Simulation summary

When a Ga atom (bonded to 4 O; 3.63 Å from the defect) at interstitial H (charge -1; as H on metal; nearest metals Zn at 1.6 Å, In at 1.8 Å, In at 3.4 Å, In at 3.4 Å and Zn at 3.4 Å) in amorphous phase of InGaZnO4 (3 K/ps quench) is calculated with DFT-r2SCAN (remark: not checked against measurements; a learned potential made the glass; usually not the lowest form at this charge; includes a lasting rearrangement of the glass; without the cell's charged background, about 0.2 eV higher per unit of positive charge; with the core hole its sign may differ), the initial-state Ga 1s binding-energy shift (relative to its element's mean in the defect-free film) is -0.15 eV and the initial-state Ga 1s binding-energy shift (relative to the same atom without the defect) is -0.06 eV.